Calculated properties

Task: estimate the RPBE//rev-vdW-DF2 result for AlH2(N(CH3)2) adsorbed on Al/Ru-terminated RuAl(110) (remark: the same calculation in rev-vdW-DF2 missed its lab check on binding energies).
Answer: harmonic free energy of adsorption at 10 Pa (200 °C) -1.93 eV, harmonic free energy of adsorption at 10 Pa (300 °C) -1.68 eV and harmonic free energy of adsorption at 10 Pa (400 °C) -1.44 eV

Task: estimate the RPBE//rev-vdW-DF2 result for the reaction Ru(tmm)(CO)3* → Ru(CO)3* + tmm* on Ru(10-15) precovered with 8.9 CO per nm² (1.69 nm² cell, tmm: trimethylenemethane) (remark: the saddle has no imaginary mode on a rigid slab).
Answer: energy of the transition state relative to the gas-phase reactant 2.02 eV

Q: What does rev-vdW-DF2 give for the band of the skeletal bend at Si bonded to three F and Mo (mixed with the Mo-F stretch of F bonded to Mo and Si; the higher in wavenumber of 2 such; one mode per cell) at the reacting site before the step F* + SiF3* → SiF4 (earlier: SiF4 dissociates at its bond to F) on bare Mo(110) surface (cell area 1.1 nm²) (remark: not checked against measurements)?
A: The infrared intensity (per cell, field normal to the surface) is 31 km/mol.

Task: estimate the r2SCAN molecular dynamics result for the B recoil in BN (h-BN structure, bonded to 3 N, 192-atom cell, 0 K, r2SCAN+rVV10 lattice parameters, PKA direction [0.37 -1 0.63 0.62] in four-index notation, 58° off-bond, 0.6 Å impact parameter on the N atom 4.1 Å ahead, individual trajectory, recoil energy 39.1 eV).
Answer: kinetic energy of the struck atom (at 257.9 fs) 0.08 eV

Task: estimate the HSE result for Ag on the Ge site (Ag$_{\mathrm{Ge}}$) in argutite (GeO$_{2}$) (net magnetization 2 μB (q = -1), 1 μB (q = -2)) (remark: such values missed their lab check).
Answer: emission width at 0 K (hole capture at charge -2) 0.59 eV

Task: estimate the HSE result for Pd on Mg's site in MgO [Fm-3m] (net spin 2 μB at charge 0 and 1 μB at charge -1) (remark: such values missed their lab check).
Answer: relaxation energy (charge 0, from the geometry of charge -1) 1.34 eV, Huang Rhys factor (charge 0, from the geometry of charge -1) 20, effective phonon energy (charge 0, along the 0/-1 configuration coordinate) 59 meV, relaxation energy (charge -1, from the geometry of charge 0) 1.38 eV, Huang Rhys factor (charge -1, from the geometry of charge 0) 21 and effective phonon energy (charge -1, along the 0/-1 configuration coordinate) 60 meV

Task: estimate the RPBE//rev-vdW-DF2 result for the reaction Zr(MeCp)(CH3)* → Zr(MeCp)* + CH3* on Al-terminated D023-ZrAl3(110).
Answer: activation barrier from the adsorbed reactant 0.39 eV

Task: estimate the r²SCAN result for an In atom (bonded to 5 O; 3.71 Å from the defect) at an O vacancy (charge +2; the missing O was bonded to 1 In, 1 Ga and 1 Zn; nearest metals Ga at 2.2 Å, In at 2.5 Å, Zn at 2.6 Å, In at 3.1 Å and Ga at 3.5 Å) in amorphous 3:2:1 indium-gallium-zinc oxide (remark: such values missed their lab check, which had only other elements; a learned potential made the glass).
Answer: quadrupole coupling C_Q of ¹¹⁵In -233 MHz and field-gradient asymmetry η 0.58

Q: What does r²SCAN give for CoAl [Pm$\bar{3}$m] (uniaxial tension along [111] superimposed on a constant hydrostatic pressure of 8 GPa, other stress components relaxed, stress and strain relative to the hydrostatic state) (remark: run without spin, though a magnetic state lies lower at the highest stress)?
A: The stiffness of the softest long-wavelength acoustic wave (at 20% tensile strain) is 25.5 GPa.

Task: estimate the GGA-PBEsol result for the band of the O-H stretch of weakly hydrogen-bonded OH bonded to Si (the higher in wavenumber of 2 such; one mode per cell) at the reacting site after the step O-Ru(C5H5)* + H2O + H2O → O-Ru(OH)* + CpH + H2O (earlier: RuCp2 binds at O-H and loses Cp as CpH) on hydroxylated α-cristobalite SiO$_{2}$(101) (single silanols, 4.9 OH/nm²) (cell area 1.6 nm²) (remark: not checked against measurements; the product may have lower forms).
Answer: infrared intensity (per cell, field normal to the surface) 15 km/mol

Q: What does rev-vdW-DF2 give for the reaction TaCp2(NH)* → TaCp2* + NH* on N-terminated ε-TaN(10-11) (remark: this method missed its lab check)?
A: The activation barrier from the adsorbed reactant is 0.86 eV.

Task: estimate the r2SCAN+rVV10 on rescaled rev-vdW-DF2 geometries result for an adsorbed Cl atom on IrSi(011) with Si termination (b < a < c setting, Cl coverage 1.3 nm⁻², lowest-energy site) (remark: the same calculation in rev-vdW-DF2 missed its lab check on pure metals).
Answer: adsorption energy (Cl taken from gaseous HCl minus ½ H2, negative if exothermic) -1.48 eV

Q: What does DD-PBE0 on HSE06 geometries give for an interstitial Pt atom (Pt$_{\mathrm{i}}$) in GaN (charge +1, spin 1/2, about C1 symmetry, nucleus: Ga with 4 N at 1.89 to 2.10 Å and 1 Pt at 2.45 Å, 2.45 Å from the atom with the most spin)?
A: The net spin on the atom (in its Voronoi cell) is 0.001 electrons.

Q: What does rev-vdW-DF2 give for an ordered monolayer of the phosphonic acid C11H25O4P (R-PO(OH)2 → RPO3H* + ½ H2, R = 11-hydroxyundecyl) on bare Pt(111) (4.28 molecules per nm², 2 per cell) (remark: not checked against measurements)?
A: The reaction energy per molecule (from the uncoated surface and the gas, negative if favourable) is -1.77 eV, the reaction energy per area (from the uncoated surface and the gas, negative if favourable) is -7.6 eV/nm² and the work function of the uncoated surface is 5.99 eV.

Q: What does rev-vdW-DF2 give for N$_{2}$ on Rh(111) precovered with C5HF6O2 (hfac) at 1.3 per nm² (1.57 nm² cell, hfac: hexafluoroacetylacetonate)?
A: The net Bader charge on the adsorbate is -0.12 e, the work function change on adsorption is -0.01 eV and the highest harmonic wavenumber of the adsorbate is 2183 cm-1.

Task: estimate the r²SCAN result for an oxygen divacancy (Va$_{\mathrm{O}}$–Va$_{\mathrm{O}}$) in zircon-type ZrSiO$_{4}$ (charge state -2) (remark: such values missed their lab check).
Answer: initial-state O 1s binding-energy shift from the perfect crystal (one atom 2.3 Å from the defect's centre, the lower in value of 2 sorts there) -0.75 eV, initial-state O 1s binding-energy shift from the perfect crystal (one atom 2.3 Å from the defect's centre, the higher in value of 2 sorts there) -0.19 eV, initial-state O 1s binding-energy shift from the perfect crystal (one atom 2.8 Å from the defect's centre) -0.82 eV, initial-state O 1s binding-energy shift from the perfect crystal (one atom 3.0 Å from the defect's centre) -0.74 eV, initial-state O 1s binding-energy shift from the perfect crystal (one atom 3.2 Å from the defect's centre, the lower in value of 2 sorts there) -0.77 eV and initial-state O 1s binding-energy shift from the perfect crystal (one atom 3.2 Å from the defect's centre, the higher in value of 2 sorts there) -0.58 eV